rev-vdW-DF2 predicts that the band of the O-H stretch of OH bonded to Hf (one mode per cell) at the reacting site before the step O-H* + HfCl4 → O-HfCl3* + HCl on amorphous HfO2 surface carrying 6.7 × 10¹⁴ OH/cm² (lateral cell size 1.2 nm²) (remark: such values missed their lab check in r2SCAN+rVV10; one small patch, and a learned potential made the glass) has a harmonic wavenumber of 3722 cm-1.

r2SCAN+rVV10 predicts that the band of the antisymmetric deformation of CH3 bonded to three Mo (the higher in wavenumber of 2 such; one mode per cell) at the reacting site after the step GaMe3 → GaMe2* + Me* on uncovered (110) face of molybdenum (lateral cell size 1.1 nm²) (remark: such values missed their lab check in r2SCAN+rVV10; the product may have lower forms) has a harmonic wavenumber of 1349 cm-1 and a harmonic wavenumber with D in place of H of 976 cm-1.

GGA-PBEsol gives the band of the bend of OH bonded to Si (mixed with the Si-O stretch of OH bonded to Si; motion of the slab's own bonds; the lower in wavenumber of 2 such; 3 modes per cell) at the reacting site after the step B-O-H* + HfCl4 → B-O-HfCl3* + HCl (earlier: BCl3 binds at O-H and loses Cl as HCl, then H2O replaces the grafted group's Cl with OH, releasing HCl (twice)) on Q³ α-cristobalite SiO2(101) surface (4.9 SiOH nm⁻²) (lateral cell size 1.6 nm²) (remark: such values missed their lab check in r2SCAN+rVV10; the product may have lower forms) a harmonic wavenumber (intensity-weighted mean) of 873 cm-1.

GGA-PBEsol gives the band of the bend of OH bonded to two Al and Zn (mixed with the bend of OH bonded to two Al; the highest in wavenumber of 3 such; one mode per cell) at the reacting site after the step O-SiMe3* + ZnEt2 → O-ZnEt* + SiMe3Et (earlier: SiMe3(NMe2) binds at O-H and loses NMe2 as HNMe2) on hydroxylated α-Al2O3(0001) surface with 15.3 bridging OH groups per nm² (lateral cell size 1.4 nm²) (remark: such values missed their lab check in r2SCAN+rVV10; another conformer than in r2SCAN+rVV10; the product may have lower forms) a harmonic wavenumber of 1105 cm-1.